Calculated properties

Calculations on HfZrSi2O8 (I-4m2) (+6.75% shear strain between [110] and [001]) with PBE (remark: doubtful) yield an electron effective mass of 2.19 m0.

With PBEsol, we obtain for Sc$_{2}$LuAlO$_{6}$ (P$\bar{6}$m2) (+3% strain along [0001], no Poisson relaxation) an electron effective mass of 0.59 m0.

Calculations on Sr$_{2}$HfSnO$_{6}$ (C2/m) (at 4 GPa) with PBE yield an electron effective mass of 0.40 m0.

Calculations on Y2ZrN2S2 (P-6m2) with PBE yield an electron effective mass of 0.67 m0.

Calculations on AlB$_{3}$N$_{4}$ (P3m1) (+2% biaxial strain in (11$\bar{2}$0), no Poisson relaxation) with r2SCAN+D4 yield an electron effective mass of 0.78 m0.

Calculations on ScGa$_{2}$AlN$_{4}$ (P$\bar{4}$2m) with LDA yield an electron effective mass of 0.28 m0.

Calculations on LaY$_{3}$O$_{6}$ (R3) (+2.4% biaxial strain parallel to (0001)) with r2SCAN yield an electron effective mass of 0.61 m0.

Calculations on BeLa$_{2}$Sb$_{2}$Te (P$\bar{6}$m2) with r2SCAN+rVV10 yield an electron effective mass of 0.56 m0.